compound, method, remark, result
K2PtCl4(001)/ZnCO3(10-14), r2SCAN+rVV10, -, interfacial work of separation 0.173 J/m²; shortest interfacial contact distance 2.77 angstrom; interfacial dipole energy -0.551 eV
IrO2(101)/Sr2ZnN2(110), r2SCAN+rVV10, this method failed a lab check: work of separation, interfacial work of separation 2.05 J/m²
Pm-3m Pd3Sn(110) on I-42d ZnGeAs2(110), r2SCAN+rVV10, this method failed a lab check: work of separation, interfacial work of separation 1.99 J/m²
Au(100)/CuBSe2(110), r2SCAN+rVV10, this method failed a lab check: work of separation, interfacial work of separation 1.02 J/m²
P3121 Se(10-10) on R-3m CuCrO2(11-20), r2SCAN+rVV10, -, interfacial work of separation 0.583 J/m²; shortest interfacial contact distance 2.57 angstrom; interfacial dipole energy 0.00210 eV
TlSbTe2(0001)/MgSe(100), r2SCAN+rVV10, -, interfacial work of separation 0.268 J/m²; shortest interfacial contact distance 3.02 angstrom; interfacial dipole energy -0.357 eV
C2/m Pt3Si(110) on P42/mnm MoO2(100), r2SCAN+rVV10, -, interfacial work of separation 1.84 J/m²; shortest interfacial contact distance 1.65 angstrom; contact potential difference (CPD) -0.781 eV
Au(111)/TiS2(0001), r2SCAN+rVV10, this method failed a lab check: work of separation, interfacial work of separation 0.967 J/m²
Mg2Ge(111)/BaO(100), r2SCAN+rVV10, -, interfacial work of separation 0.991 J/m²; shortest interfacial contact distance 1.99 angstrom; interfacial dipole energy 2.30 eV
LaPb3(111)/Cu2GeTe3(101), r2SCAN+rVV10, -, interfacial work of separation 1.08 J/m²; shortest interfacial contact distance 2.68 angstrom; contact potential difference (CPD) -1.04 eV
"In(110)/YMg(110), fit 3", r2SCAN+rVV10, -, interfacial work of separation 2.02 J/m²; shortest interfacial contact distance 3.01 angstrom; contact potential difference (CPD) 0.386 eV
I41/amd ZrSiO4(110) on P42/mnm MnF2(101), r2SCAN+rVV10, -, interfacial work of separation 1.38 J/m²; shortest interfacial contact distance 2.04 angstrom; interfacial dipole energy 1.53 eV